Computed values

C7H7Cl2CuN7 (#2) was studied in r2SCAN+D3(BJ), where its cell parameter a equals 6.971 Å, its b equals 8.128 Å, its c lattice constant equals 10.60 Å, its D_calc equals 1.904 g/cm³, its mean nearest-neighbour distance equals 1.274 Å and its shortest Cl nearest-neighbour distance equals 2.208 Å.

Sn2Co2Cu (#51) (+0.8% isotropic strain within the (100) plane) was studied in DFT-PBEsol, where its cell parameter a equals 5.141 Å, its b equals 4.098 Å, its c lattice constant equals 7.134 Å, its D_calc equals 9.255 g/cm³, its mean nearest-neighbour distance equals 2.538 Å and its shortest Sn nearest-neighbour distance equals 2.520 Å.